Calculated properties

We ran MACE-MPA-0 (machine-learned potential) on the (010) surface plane of lead sulfite (PbSO3) (space group P21/m) (8.0 Å film) and found that its γ_surf is 0.26 J/m2. When the (110) surface plane of tetragonal silver indium sulfide (8.2 Å film) is calculated with DFT-PBEsol, the electron affinity is 4.62 eV. We ran DFT-PBE on the (11-20) surface plane of ordered PbS0.5Se0.5 (space group R-3m) (6.5 Å film) and found that its avg. NN distance rNN is 2.920 Å, its slab thickness between the outermost nuclei is 4.287 Å and its minimum interatomic distance is 2.872 Å. When the (11-20) surface plane of ordered PbS0.6Te0.4 (space group R-3m) (6.5 Å film) is calculated with DFT (LDA) (remark: doubtful: it includes the strain energy of another functional's geometry), the γ_surf is 0.71 J/m2. We ran DFT-PBE on the (010) surface plane of sinoite (disilicon dinitride oxide) (5.5 Å film) and found that its avg. NN distance rNN is 1.641 Å, its slab thickness between the outermost nuclei is 4.245 Å and its minimum interatomic distance is 1.616 Å. When Ge3As4 (space group P-43m) is calculated with PET-OMAD-S (machine-learned potential), the arithmetic mean of the Voigt and Reuss shear moduli is 23.18 GPa, the isotropic Young's modulus in the Voigt–Reuss–Hill (VRH) scheme is 59.83 GPa, the single-crystal elastic constant C11 is 67.94 GPa, the single-crystal elastic constant C12 is 37.46 GPa, the single-crystal elastic constant C44 is 30.71 GPa and the Poisson's ratio (Hill) is 0.291. When a (010) film of HfSnO4 (about 7 Å thick ({100} on the underlying tetragonal axes), with S for the outermost O) is calculated with optB88-vdW, the E_vac − E_VBM is 6.97 eV. When Ge8S4Te3Se (space group Cm) is calculated with DFT (LDA), the hole effective mass (harmonic mean over directions) is 0.236 m0. We ran DFT (LDA) on TiCu6Al (space group Pmm2) and found that its density of states N(E) averaged over approximately EF ± 0.4 eV is 0.470 states/eV per atom. When the (100) surface plane of Cu3In2AlO6 (space group C2/m) (14.1 Å film) is calculated with PBE+U+D3(BJ), the γ_surf is 2.06 J/m2. We ran DFT-PBEsol on NiSi2 (space group Fm-3m) and found that its density of states N(E) averaged over approximately EF ± 0.4 eV is 0.287 states/eV per atom. We ran DFT-PBE on RbNaH2O2 (space group Pm) and found that its relative permittivity εr (electronic contribution, averaged over directions) is 2.201 and its mean long-wavelength refractive index is 1.484.